{"formula": "HfCo2Si2", "sg": "I4/mmm", "case": "Y atom occupying a Hf lattice site (Y_{Hf}), substitution level 1/5", "xc": "r²SCAN+SOC", "substitution energy [eV]": -0.23}
{"formula": "Zr2Hf2CN", "sg": "Cmmm", "case": "Se atom occupying a N lattice site (Se_{N}), substitution level 1/4", "xc": "SevenNet-l3i5 (machine-learned potential)", "substitution energy [eV]": 2.43}
{"formula": "Hg2Cd4SSe5", "sg": "R3", "case": "Al atom occupying a Hg lattice site (Al_{Hg}) (site 1 of 2), substitution level 1/4", "xc": "r²SCAN+D3(BJ)-ATM", "substitution energy [eV]": -0.87}
{"formula": "cubic perovskite SrFeO3", "sg": "Pm-3m", "case": "K substituting for Sr, 1 in 8", "xc": "DFT-HSE06", "substitution energy [eV]": 4.83}